{"formula": "α-cristobalite SiO2(101) with 4.9 single silanols per nm²", "case": "band of the Si-O stretch of OH bonded to Ga and Si (one mode per cell) at the reacting site after the step O-SiMe3* + GaMe3 → O-GaMe2* + SiMe4 (earlier: SiMe3(NMe2) binds at O-H and loses NMe2 as HNMe2), 1.6 nm² cell", "xc": "DFT (PBEsol)", "remark": "such values missed their lab check in r2SCAN+rVV10; the product may have lower forms", "harmonic wavenumber [cm-1]": 844}